ordered BeCd0.875Zn0.125Sn2P4 [P-4, no. 81] by r2SCANh -> formation energy -0.23 eV/atom